LaSnN [P4/nmm], with the lattice vectors of LaSnO by HISS+SOC → density of states within about 0.2 eV of the Fermi energy 0.654 states/eV per atom
LiBeAs [P6_3/mmc] by EV93 → density of states within about 0.2 eV of the Fermi energy 0.104 states/eV per atom
Zr2CoSi2 [Immm], with the lattice vectors of Zr2PdSi2 by HSE06 → density of states within about 0.2 eV of the Fermi energy 0.440 states/eV per atom
LuAl2Si2 [P-3m1], -1.6% (0001) biaxial strain by mBEEF → density of states within about 0.2 eV of the Fermi energy 0.286 states/eV per atom, total energy per atom referenced to zero strain 3.478 meV/atom, average of the two in-plane principal stresses (tension taken as positive) -2.138 GPa
Sb3GaN2As2 [Amm2] by HSE06 → density of states within about 0.2 eV of the Fermi energy 0.112 states/eV per atom
CsCl-type TiCo, +3% (110) biaxial strain by HSE06 (remark: doubtful) → density of states within about 0.2 eV of the Fermi energy 0.307 states/eV per atom, spin polarisation in the vicinity of the Fermi level 56.37 %, largest single-site spin moment (m_max) 1.745 Bohr magnetons
Pd2AuIn [P4/mmm] by PBEsol → density of states within about 0.2 eV of the Fermi energy 0.176 states/eV per atom, average band velocity magnitude at EF 6.343 10⁵ m/s, polycrystalline shear modulus in the Voigt-Reuss-Hill approximation 62.40 GPa, aggregate Young's modulus Y (VRH) 166.5 GPa, c11 229.6 GPa, c12 127.0 GPa
TaPd2 [Immm], +1.2% (001) biaxial strain by optPBE-vdW (remark: doubtful: the average over energy may be far from the value at the Fermi level itself, and can even change the other way) → density of states within about 0.2 eV of the Fermi energy 0.617 states/eV per atom
SrPtCuZn [R3m], +2.4% uniaxial strain along [1-100] by SG4 → density of states within about 0.2 eV of the Fermi energy 0.399 states/eV per atom, average band velocity magnitude at EF 6.137 10⁵ m/s, total energy per atom referenced to zero strain 3.899 meV/atom, uniaxial stress (tension positive) 2.429 GPa
Y2SiSe [P4/mmm] by MS-B86bl → density of states within about 0.2 eV of the Fermi energy 0.189 states/eV per atom, average band velocity magnitude at EF 5.596 10⁵ m/s
LuPd2Ge2 [I4/mmm] by HSE06 → density of states within about 0.2 eV of the Fermi energy 0.386 states/eV per atom
chromium monocarbide [Fm-3m] by SCAN → density of states within about 0.2 eV of the Fermi energy 0.513 states/eV per atom, average band velocity magnitude at EF 2.533 10⁵ m/s, spin polarisation in the vicinity of the Fermi level 75.74 %, largest single-site spin moment (m_max) 2.155 Bohr magnetons
VAu5 [P4/mmm] by TM (remark: not the ground state; doubtful) → density of states within about 0.2 eV of the Fermi energy 0.647 states/eV per atom
InAl4P3N2 [R3m] by r2SCAN → density of states within about 0.2 eV of the Fermi energy 0.052 states/eV per atom
Ti4N [Pm-3m], with the lattice vectors of Zr4N by PBEsol+SOC → density of states within about 0.2 eV of the Fermi energy 1.456 states/eV per atom, largest single-site spin moment (m_max) 0.000 Bohr magnetons
Y3AsS2 [P-3m1] by r2SCAN+SOC → density of states within about 0.2 eV of the Fermi energy 0.364 states/eV per atom
orthorhombic palladium monosilicide, -3.6% (100) biaxial strain by HSE06 → density of states within about 0.2 eV of the Fermi energy 0.216 states/eV per atom, total energy per atom referenced to zero strain 37.05 meV/atom, average of the two in-plane principal stresses (tension taken as positive) -10.09 GPa
CoAuIn3 [P3m1] by LDA (VWN) → density of states within about 0.2 eV of the Fermi energy 0.357 states/eV per atom
RhCuTe4 [P2/m], uniaxially strained by +1.6% along [100], zero transverse strain by r2SCAN+D3(BJ) → density of states within about 0.2 eV of the Fermi energy 0.333 states/eV per atom
A15 Mo3Sn [Pm-3n] by LDA → density of states within about 0.2 eV of the Fermi energy 0.531 states/eV per atom
Y2IrAgC [P4/mmm] by r2SCAN+SOC → density of states within about 0.2 eV of the Fermi energy 0.290 states/eV per atom
AuCu2Zn [I-4m2] by LAK → density of states within about 0.2 eV of the Fermi energy 0.281 states/eV per atom, average band velocity magnitude at EF 12.02 10⁵ m/s
TiTaAl2 [Pmmm] by r2SCAN → density of states within about 0.2 eV of the Fermi energy 0.557 states/eV per atom, average band velocity magnitude at EF 4.682 10⁵ m/s
MgYZn2Pb [I-4m2] by AM05 → density of states within about 0.2 eV of the Fermi energy 0.254 states/eV per atom
HfGa5 [Cmmm] by HSE06 → density of states within about 0.2 eV of the Fermi energy 0.357 states/eV per atom
CaMgYZn [P4mm] by SOGGA (remark: doubtful) → density of states within about 0.2 eV of the Fermi energy 0.856 states/eV per atom
RuCoNiAl3 [P4mm], -1% (001) biaxial strain by r2SCAN → density of states within about 0.2 eV of the Fermi energy 0.342 states/eV per atom, free-carrier plasma energy averaged over all directions 4.135 eV, basal-plane Drude plasma energy ħω_p 4.439 eV, ⟨ρλ⟩ (orientational average) 15.85 10⁻¹⁶ Ω m², resistivity–mean free path product in the basal plane 13.05 10⁻¹⁶ Ω m², ρλ along the c-axis 27.72 10⁻¹⁶ Ω m²
BaPt2Zn3 [P6/mmm] by WC → density of states within about 0.2 eV of the Fermi energy 0.384 states/eV per atom
Nb3Ti4Mo [P4/mmm] by HSE06 → density of states within about 0.2 eV of the Fermi energy 1.412 states/eV per atom
YAuIn [P-62m], with the lattice vectors of YPdIn by r2SCAN+rVV10+SOC (remark: doubtful) → density of states within about 0.2 eV of the Fermi energy 0.276 states/eV per atom
Ti2W2C3 [Imm2] by vdW-DF2 → density of states within about 0.2 eV of the Fermi energy 0.426 states/eV per atom
BaPdInSn2 [I4mm] by rev-vdW-DF2 → density of states within about 0.2 eV of the Fermi energy 0.384 states/eV per atom